First-principles data

formula; system; functional; remark; log10(k_1/s⁻¹), forward step, T = 200 °C; log10(k_1/s⁻¹), forward step, T = 300 °C; log10(k_1/s⁻¹), forward step, T = 400 °C
the reaction MoOCl4* → MoOCl3* + Cl* on Mo(321) precovered with 10.8 O per nm²; 1.11 nm² cell; harmonic transition-state theory on optB88-vdW//rev-vdW-DF2; "the same calculation in rev-vdW-DF2 missed its lab check on clean surfaces' barriers; the layer rearranges into a higher form than its reference, and a lower one may exist; it may split as it lands; the barrier may be too high, as the path starts above the reactants' lowest state; may be too fast, as any rise to the separated fragments isn't counted"; 3.4; 5.1; 6.2